compound & space group & case & theory & remark & calculated band-gap energy [eV] \\
\hline
Cr$_{3}$Fe$_{5}$ & Cmmm, orthorhombic & +1% biaxial strain in the (001) plane & DFT (PBEsol) & doubtful & 0.00 \\
Cs2ZrI3Cl3 & Fmm2 & - & hybrid DFT (HSE06) & - & 2.96 \\
Pt3S2Se2Te2 & P3m1 & +3% uniaxial strain along [11-20], other dimensions held & LAK & - & 0.00 \\
Sn$_{9}$C$_{7}$ & P3m1, trigonal & - & hybrid DFT (HSE06) & - & 0.00 \\